Calculated properties

beta-UCdO$_{4}$, +2.4% strain along the [001] axis, no transverse cell relaxation by HISS → calculated direct gap E$_{g}$,dir 4.799 eV
CrIn$_{2}$Se$_{2}$S$_{2}$ (No. 74), ferromagnetic by DFT (PBEsol) → net magnetization 0.45 μB per atom
In$_{5}$As$_{3}$S$_{3}$ (No. 25), +2.4% (010) biaxial strain by HSE06 hybrid DFT → calculated direct gap E$_{g}$,dir 1.024 eV, energy relative to the unstrained structure 8.295 meV atom⁻¹, mean in-plane stress σ$_{∥}$ (positive = tensile) 1.929 GPa
W2V2SSe7 (P3m1) by r2SCAN+D3(BJ) → electronic DOS in a window of about ±0.4 eV centered on the Fermi energy 0.216 states/eV per atom, degree of spin polarisation around E$_{F}$ -23.19 %, maximum local spin moment 1.099 μ_B